Simulation summary

DD-RSH-CAM gives N on the O site in anatase (TiO2) (remark: this method missed its lab check) a (-1/+2) CTL above the VBM of 2.68 eV and a (-1/+2) CTL below the CBM of 1.98 eV.